1. Y₃InN₄ (R3̄m, #166): HSE06 calculated lowest direct band-gap energy E_dir 2.536 eV
2. InAlP₂ (P4̄m2, #115), -1% uniaxial strain along [001]: GW (G0W0@PBE) calculated lowest direct band-gap energy E_dir 2.394 eV [observed: Al0.5In0.5P (alloy, F-43m): smallest direct gap 2.61 eV (film, 6e+17 carriers per cm³, p-type cladding layer in laser structure, photoreflectance)]
3. Ga₂PAs (P3m1, #156), +4.5% shear strain between [11-20] and [1-100]: HSE06@PBE calculated lowest direct band-gap energy E_dir 1.416 eV [observed: GaP0.5As0.5 (alloy, F-43m): smallest direct gap 2.04 eV (polycrystal, 1e+17 carriers per cm³, 300 K, electroreflectance)]
4. HgCdSe2 (P3m1), +4.5% shear strain between [1-100] and [0001]: PBEsol (remark: doubtful: the gap is so narrow that the bands may be crossed or inverted) calculated lowest direct band-gap energy E_dir 0.033 eV